hexagonal Ca2NiSi3 [P-62m]; SevenNet-l3i5 (machine-learned potential); formation energy: -0.5 eV per atom
rhombohedral HfPt2S6 [R-3]; PET-OMAD-S+D3(BJ) (machine-learned potential) (remark: doubtful: it relaxed to a cell whose proportions differ from the given one's by over 8%); formation energy: -0.8 eV per atom
rhombohedral Ti3S2SeTe3 [R3]; r²SCAN+D3(BJ); formation energy: -1.2 eV per atom
tetragonal V7WMo4Pd4 [I4mm]; HSE; formation energy: -0.2 eV per atom
orthorhombic Mg2Zn6SeS3Te4 [Fmm2]; r²SCAN; formation energy: -0.8 eV per atom
HfZr4Al [Amm2]; rMS-RPBEl; formation energy: -0.1 eV per atom
orthorhombic AuHg2InS4 [Pmn21]; PBEsol+D3(BJ) (remark: doubtful: it includes the strain energy of another functional's geometry); formation energy: -0.3 eV per atom
monoclinic K2SnBr4 [C2/m]; N12 (remark: doubtful: it includes the strain energy of another functional's geometry); formation energy: -1.3 eV per atom
monoclinic Ta3NbAs2P2 [Cm]; BLYP (remark: doubtful: it includes the strain energy of another functional's geometry); formation energy: -0.6 eV per atom
orthorhombic HgZn2S3 [Fdd2]; MACE-MPA-0+D3(BJ) (machine-learned potential); formation energy: -0.6 eV per atom
Ga2AlN2P [P63mc]; r²SCAN+SOC; formation energy: -0.6 eV per atom
hexagonal Ti3Pd3SiGe2 [P-62m]; GGA-PBEsol; formation energy: -0.8 eV per atom